Formula & Space group & Functional & DOS at E$_F$ [per eV per atom] \\
\hline
Mn3Am2Sb4S12 & C2/m & r2SCAN & 0.43 \\
BiSc$_2$TeO$_8$ & Cmmm & r2SCAN & 0.098 \\
Sr$_2$Ru$_2$Ge$_2$N & C2/m & r2SCAN & 0.40 \\
Mn$_2$Co$_3$Zn$_3$ & Pmmm & r2SCAN & 0.29 \\